DFT results

Compound	Symmetry	System	Method	E_vac − E_VBM [eV]
(11-20)-oriented Hg3S2Se surface	No. 156	6.3 Å film	r2SCAN+D4	5.6
Ba2CaO6Te	-	(110)-oriented film, about 12 Å thick, with S for the outermost O	DFT-r2SCAN	5.0
(11-20)-oriented InO3Si surface	No. 162	4.8 Å film	HISS	8.5
(001)-oriented AlCl4Ga surface	No. 14	14.1 Å film	DFT-PBEsol	7.1
Ag2PdF4	-	(010) film, about 9 Å thick (on the ordered crystal's own axes)	DFT-PBEsol	5.9
(11-20)-oriented Ga3InP3Sb surface	No. 156	6.0 Å film	DFT-PBEsol	5.2
(100)-oriented CuHgIS surface	No. 33	10.6 Å film	r2SCAN+SOC	5.2
(110)-oriented Cd2MgTe3 surface	No. 36	4.5 Å film	DFT-PBEsol	5.8
CuAlSe2	R3m	(11-20) surface, 5.9 Å film	DFT-PBEsol	5.1
(010)-oriented AlIn4P2Sb3 surface	No. 8	8.7 Å film	EV93	4.6
SrOsO3	C2/m	(001) surface, 4.1 Å film	DFT-HSE06	4.3
HgMgS2	-	(010)-oriented film, about 9 Å thick (on the ordered crystal's own axes), with Cd for the outermost Hg	DFT-HSE06	6.5